a (101)-oriented Sc<sub>2</sub>Cu<sub>2</sub>Sn surface in P4/mbm (t<sub>film</sub> = 4.7 Å) was studied in DFT-PBEsol, where its DOS near E<sub>F</sub> (about ±0.2 eV) equals 1.067 states/eV per atom.
A neutral H interstitial defect in Ti<sub>3</sub>ZnN in P6<sub>3</sub>/mmc (supercell of 30 atoms) was studied in DFT-r2SCAN, where its greatest distance moved by any host atom equals 0.093 Å.
Within DFT (LDA), Lu substituting for Ba in Ba2RuN2 in I4/mmm (1 in 10) is found to have a computed ε(lowest unoccupied) − ε(highest occupied) of 0.000 eV.
Within r2SCAN+SOC, a Ge-on-Si substitution (next to 1 Mo, 5 Si and 4 W) in HfW<sub>2</sub>MoSi<sub>8</sub> in Fmmm (1 in every 16 substituted) is found to have a DOS near E<sub>F</sub> (about ±0.4 eV) of 0.271 states/eV per atom.
Nb<sub>14</sub>PtSn in Cmmm was studied in PET-OMAD-S (machine-learned potential), where its bulk modulus B<sub>0</sub> equals 160 GPa.
Within PET-OMat-S (machine-learned potential), HfZr3Sb2P2 in P3m1 is found to have an atomic volume of 21.2 Å³/atom.
NbMoN in P3m1 was studied in DFT-r2SCAN, where its DOS near E<sub>F</sub> (about ±0.4 eV) equals 0.632 states/eV per atom.
a (0001)-oriented Mn<sub>3</sub>Ni surface in P6<sub>3</sub>/mmc (t<sub>film</sub> = 5.9 Å) was studied in DFT (LDA) (remark: doubtful), where its net magnetic moment μ equals 0.72 μ_B/atom.
A neutral Se-site vacancy (site 3 of 3) in ordered Hg<sub>0.25</sub>Zn<sub>0.75</sub>Se<sub>0.75</sub>Te<sub>0.25</sub> in P3m1 (32-atom supercell, elemental reference states) was studied in DFT (LDA) (remark: doubtful: it includes the strain energy of another functional's geometry), where its ΔE<sub>f</sub> equals 4.22 eV.
Os substituting for Fe in TiNbFe4 in F-43m (1 in 16) was studied in mBEEF (remark: doubtful: it includes the strain energy of another functional's geometry), where its substitution energy equals -0.28 eV.
Within SevenNet-0 (machine-learned potential), NbV<sub>4</sub>W<sub>5</sub> in P4/mmm is found to have an elastic constant C<sub>44</sub> of 20.86 GPa, a Voigt-Reuss-Hill Poisson ratio ν<sub>VRH</sub> of 0.434, a polycrystalline longitudinal sound velocity of 4.543 km s⁻¹, a transverse acoustic velocity v<sub>T</sub> in polycrystalline form of 1.550 km s⁻¹ and a Debye temperature (elastic) of 211.2 K.
TiSi2-type RuAl<sub>2</sub> was studied in DFT-PBEsol, where its formation energy per atom equals -0.69 eV/atom.